First-principles data

Q: What does r2SCAN+rVV10 give for Be4SeF6 [F-43m]?
A: The calculated density is 2.19 g/cc, the energy relative to the most stable decomposition products is 118 meV atom⁻¹ and the cohesive energy is 5.08 eV per atom.

Task: estimate the PBEsol+DMFT at 600 K with a fixed double counting result for AlFe2Sr3O8 [Pmmm] (double counting: fixed, kelvin: 600).
Answer: share of the density of states projected onto magnetic ions at the poorer gap edge in dynamical mean-field theory (0 if there is no gap or a wide band sets it) 0.0 %

Task: estimate the r2SCANh result for potassium pyrocarbonate [C2].
Answer: computed energy band gap 6.59 eV

Task: estimate the r2SCANh result for β-Fe2O(PO4) [I41/amd].
Answer: net magnetization 0.00 μB per atom

Task: estimate the r2SCAN meta-GGA result for Pt4BaGe12 [Im-3].
Answer: net magnetization 0.00 μB per atom

Task: estimate the DD-r2SCANH with spin-orbit coupling result for HfK2I6 [I4/m].
Answer: computed energy band gap 3.57 eV

Q: What does r2SCAN meta-GGA give for silver(I) chromate [Fd-3m]?
A: The formation energy is -1.18 eV per atom.
As measured, Ag2CrO4 (Pnma) has a formation enthalpy of -712.1 kJ/mol, or -1.054 eV/atom (298 K).

Task: estimate the r2SCAN+rVV10 result for Mn6P2Se3 [R3m].
Answer: energy gain of noncollinear order over the lowest collinear state 0.0 meV per magnetic atom, noncollinear stabilization energy with the crystal structure held fixed 0.0 meV per magnetic atom, energy gain of noncoplanar order over the lowest coplanar or collinear state 0.0 meV per magnetic atom, energy gain of the lowest magnetic state found (collinear or noncollinear) over the trial's own order 0.0 meV per magnetic atom, net magnetic moment per magnetic atom with unconstrained spin directions 0.00 μ_B and net magnetization μ₀M with unconstrained spin directions 0.00 T